First-principles data

Formula; Symmetry; Method; ΔEf [eV/atom]
Na4ZnCdS4; I222; MACE-MPA-0 (machine-learned potential); -0.94
La3LuO6; Cm; SevenNet-l3i5 (machine-learned potential); -3.45